We ran rev-vdW-DF2 on a sheet of Sn2Ge2SeTe3 (-0.8% biaxial strain in its plane) (remark: doubtful) and found that its VBM depth below vacuum is 3.97 eV.

We ran PBE on Fe4CoGeC2 (I4/mcm) and found that its cell length a is 5.592 Å and its lattice parameter c is 9.883 Å.

We ran vdW-DF2 on WMoO6 (P4/mmm) (at 5 GPa) and found that its mean atomic volume is 14.3 Å^3/atom.

When trigonal Se1 Te1 Ti1 (P-3m1) (constrained to the MoSeTe lattice) is calculated with RPBE, the density of states N(E) averaged over approximately EF ± 0.2 eV is 0.831 states/eV per atom.